Calculated properties

According to r2SCAN, epsilon-tantalum mononitride (P-62m, #189) has a calculated density of 14.25 g/cm³, a decomposition energy (negative if stable) of -107 meV per atom, a cohesion energy of 7.69 eV atom⁻¹ and a DOS at the Fermi level of 0.08 per eV per atom. Measurements on it find a density of 13800 kg/m³ (ε, hexagonal) and a cohesive energy of 7.8 eV per atom (hexagonal, atomization enthalpy at 298 K, thermochemical cycle).
According to r2SCAN+U, TaTi<sub>9</sub>Ca<sub>9</sub>NaSi<sub>10</sub>O<sub>50</sub> (P1, #1) has a calculated density of 3.72 g/cm³ and a decomposition energy (negative if stable) of 1 meV per atom.